crystal & case & method & remark & initial-state O 1s core-level shift (CLS) from the mean O binding energy in the defect-free film [eV] & O 1s BE shift (initial state only, same atom, defective minus pristine) [eV] \\
\hline
amorphous InGaZnO4 (cooled at 3 K/ps) & O atom (bonded to 1 In, 1 Ga and 1 Zn; 3.58 Å from the defect) at an O vacancy (charge 0; the missing O was bonded to 1 In, 1 Ga and 1 Zn; nearest metals In at 1.7 Å, Zn at 2.0 Å, Ga at 2.1 Å, Zn at 2.8 Å and Ga at 3.1 Å) & r2SCAN & not checked against measurements; a learned potential made the glass; it may ionize in a larger cell; with the core hole its sign may differ & -0.04 & -0.32 \\
amorphous mixed oxide of indium, gallium and zinc in the atomic proportions 4:2:3 & O atom (bonded to 4 In; 3.35 Å from the defect) at an O vacancy holding one H (charge -1; as H on metal; the missing O was bonded to 2 In and 2 Zn; nearest metals Zn at 1.8 Å, Zn at 1.9 Å, In at 2.1 Å, In at 2.5 Å and Zn at 3.6 Å) & r2SCAN & not checked against measurements; a learned potential made the glass; it may ionize in a larger cell; metals trap two of the electrons, and in HSE06 such forms are almost never as stable as charge +1; without the cell's charged background, about 0.2 eV higher per unit of positive charge; with the core hole its sign may differ & 0.37 & -0.04 \\
amorphous In-Ga-Zn oxide (In:Ga:Zn = 3:1:2) & O atom (bonded to 2 In and 2 Zn; 3.01 Å from the defect) at an O vacancy holding one H (charge -1; as H on metal; the missing O was bonded to 2 In, 1 Ga and 1 Zn; nearest metals Ga at 1.9 Å, Zn at 1.9 Å, In at 2.1 Å, In at 2.3 Å and In at 3.7 Å) & r2SCAN & not checked against measurements; a learned potential made the glass; metals trap two of the electrons, and in HSE06 such forms are almost never as stable as charge +1; without the cell's charged background, about 0.2 eV higher per unit of positive charge; with the core hole its sign may differ & 0.00 & 0.05 \\
a-Ga$_2$O$_3$ & O atom (bonded to 4 Ga; to 3 Ga without the defect; 2.72 Å from the defect) at an O vacancy holding one H (charge +1; as H on metal; the missing O was bonded to 3 Ga; nearest metals Ga at 1.7 Å, Ga at 1.8 Å, Ga at 2.4 Å, Ga at 3.0 Å and Ga at 3.1 Å) & r2SCAN & not checked against measurements; a learned potential made the glass; includes a lasting rearrangement of the glass; without the cell's charged background, about 0.2 eV higher per unit of positive charge; with the core hole its sign may differ & -0.07 & 0.25 \\
amorphous mixed oxide of indium, gallium and zinc in the atomic proportions 2:1:1 & O atom (bonded to 1 In and 2 Zn; 3.96 Å from the defect) at an O vacancy (charge +2; the missing O was bonded to 2 In, 1 Ga and 1 Zn; nearest metals Zn at 2.2 Å, Ga at 2.4 Å, In at 2.4 Å, In at 2.6 Å and Zn at 3.5 Å) & r2SCAN & not checked against measurements; a learned potential made the glass; without the cell's charged background, about 0.2 eV higher per unit of positive charge; with the core hole its sign may differ & 0.12 & 0.05 \\